DFT results

| Crystal | Space group | Method | Remark | Mixing enthalpy with respect to Imm2 PbCd2S3 and Imm2 PbCd2Se3 [meV per atom] |
|---|---|---|---|---|
| PbCd2Se2S | Cm, monoclinic | DFT (LDA) | doubtful: it includes the strain energy of another functional's geometry | -0.807 |